Ir (111), bare, reaction MoCl5 → MoCl4* + Cl*, 1.02 nm² cell by r2SCAN+rVV10 (remark: this method missed its lab check on barriers) => activation energy E_a referenced to the adsorbed state 0.14 eV, apparent barrier (transition state vs. separated reactants) -4.01 eV
CH2CCH2(ads) → CH2C(ads) + CH2(ads) on IrSi(011) with Si termination, axes b < a < c by harmonic transition-state theory on r2SCAN+rVV10//rev-vdW-DF2 (remark: the same calculation in rev-vdW-DF2 missed its lab check on barriers) => log10(k_f/s⁻¹) at 200 °C 0.6, log10(k_f/s⁻¹) at 300 °C 2.8, log10(k_f/s⁻¹) at 400 °C 4.3, base-10 logarithm of the per-site reverse rate constant in s⁻¹ at 300 °C and unit coverages 6.5, common logarithm of the reaction probability per molecule striking the surface from the gas at 300 °C 0.0
gas-phase dissociative ionization e⁻ + GaMe2(OMe) → GaMe(OMe)⁺ + CH3 + 2 e⁻ by CCSD(T)//ωB97X-D3(BJ) (remark: not checked against measurements) => 0 K thermochemical limit for the reaction 9.81 eV
gaseous Ni(OMe)2⁺, quartet, cation of: dimethoxonickel by ωB97X-D3(BJ) (remark: a ground state's spin is unsure) => zero point energy (ZPE) 2.186 eV
a Si dangling bond (backed by two N and one O) with P in place of the Si near the interface of SiO2 on Si3N4, 0.7 Å into the amorphous Si3N4 from interface 2 by DFT-HSE06 (remark: one site in one model; the glass itself may hold the carrier; the defect moves or rebonds away from this site; this method missed its lab check) => (+2/+1) charge transition level above the VBM of amorphous Si3N4 0.02 eV
wurtzite GaN with 4.17% In on the cation sublattice, stress-free, one quasi-random Ga46In2N48 cell by HSE06 on r2SCAN+rVV10 geometries (remark: this method missed its lab check) => calculated bandgap (counting any defect levels) 3.09 eV
Si-terminated C54 TiSi2(010) under a thin melt-quenched SiO2 layer, layer of 39 atoms per nm², mean of 2 samples, cut with its top layer 0.72 Å above the next (Ti) layer, 163 Å² surface cell, with a the shortest axis and c the longest by DFT-r2SCAN (remark: a learned potential made the layer; the bare face reconstructs in this cell) => mean Si-O bond length between added atoms and substrate 1.70 Å, mean Ti-O bond length between added atoms and substrate 2.13 Å, mean Ti-Si bond length between added atoms and substrate 2.83 Å
breaking of the Hf-O bond by aqueous F⁻ in hafnium silicate modeled as the cluster HfF3-OSi(OH)3, 3 further explicit waters, etchant at 1 mol/L, a path on which the metal first binds the new group by ωB97M-V/SMD//B3LYP-D4 (remark: this method missed its lab check; the change with temperature is unreliable; rough, as its top isn't a saddle; the metal has fewer neighbors than in many solids, so may react far more easily than its film; the metal may hold too few waters; ωB97M-V's barriers on metals are below measured ones; forms with a further bridge, which can be much lower, were left out) => free energy of activation ΔG_act (80 °C, max. rise from reactants or any prior minimum) 60.1 kJ mol⁻¹, per-bond log10 TST rate (rate in s⁻¹) for 1 M etchant at T = 80 °C 4.0
non-polar orthorhombic (Pbcn) Hf0.5Zr0.5O2 with Ce on 6.25% of the cation sites, clamped to the polar phase's (111) plane at +3% biaxial strain, in its own lowest orientation, one quasi-random Hf15Zr15Ce2O64 cell by r2SCAN+rVV10 => cell volume divided by the number of cation sites 36.98 Å³, half the trace of the in-plane stress tensor (tensile positive) 4.2 GPa
Si monovacancy on the Si termination of MnP-type NiSi(011), ideal cut, lowest-energy termination by RPBE (remark: not checked against measurements) => effective formation energy (stoichiometric bulk reference, 300 °C) 0.48 eV
clean Cu2O(111) surface, Hf atom (in Cl3Hf; bonded to 3 Cl, and to 2 O of the surface) of the adsorbed product of the step HfCl4 → HfCl3* + Cl*, coverage 0.81 per nm² by r2SCAN on r2SCAN+rVV10 geometries (remark: another termination may be more stable; the surface is metastable, as it has a lower form; the product may have lower forms; less sure, as electrons probably drifted into a level that the hole pulls down) => Bader charge of Hf with the core hole (hole charge included) 2.42 e, Bader electrons gained by the adsorbate upon core-hole creation (overestimates the charge transfer) 0.64
vapor-phase elimination of atomic Cl from BaCl2 to give BaCl by PBE0-D3(BJ)//ωB97X-D3(BJ) (remark: not checked against measurements) => BDE at 0 K 4.92 eV